When the gas-phase dissociative electron attachment e⁻ + AsH2(SMe) → AsH(SMe) + H⁻ is calculated with PBE0-D3(BJ)//ωB97X-D3(BJ) (remark: not checked against measurements), the reaction threshold energy from thermochemistry at 0 K is 2.15 eV.
When the gas-phase dissociation NsBu2 → CH3CHNCH(CH3)CH2CH3 + C2H5 (parent molecule: di-sec-butylaminyl radical) is calculated with B2GP-PLYP-D3(BJ)//ωB97X-D3(BJ) (remark: not checked against measurements), the bond dissociation energy at 0 K is 0.66 eV.